Computed values

Compound	Case	Method	Remark	Result
Ge substituting for one Ti atom 1.3 Å beneath the Si-terminated (021) surface of C49-TiSi2	a < c < b, Ge relaxes to an off-lattice position	RPBE on rescaled rev-vdW-DF2 geometries	the same calculation in rev-vdW-DF2 missed its lab check on pure metals; the real surface would probably be partly covered by its own adatoms; a host atom moved far off its site	substitution energy of Ge for Ti relative to bulk Ge and bulk Ti 2.51 eV
Rh in place of one Al atom in the top plane of the Al-terminated γ-TiAl(110) surface	indices of the four-atom cell	r2SCAN+rVV10 on rescaled rev-vdW-DF2 geometries	the same calculation in rev-vdW-DF2 missed its lab check on pure metals; the slab may have a lower magnetic state	substitution energy of Rh for Al relative to bulk Rh and bulk Al -0.42 eV; segregation energy E_seg with respect to the same type of site at a depth of 5.5 Å (negative if this site is favoured) 0.08 eV
Hf in place of one Al atom in the top plane of the Al-terminated NiAl(100) surface	-	rev-vdW-DF2	this method missed its lab check on pure metals; the clean slab may be magnetic	substitution energy of Hf for Al relative to bulk Hf and bulk Al 0.25 eV
Na_W in a-Ni55W45	averaged over sites	PBEsol on r2SCAN geometries	not checked against measurements; a learned potential made the glass; only 1 site gave a value	substitutional formation energy referenced to bulk Na and bulk W 2.81 eV